Simulation summary

- LaP3Zn3 (space group P63/m): DFT (r2SCAN) elastic constant (C11) 72.5 GPa, elastic constant (C12) 39.8 GPa, elastic constant (C13) 49.3 GPa, elastic constant (C33) 196 GPa, elastic constant (C44) 49.9 GPa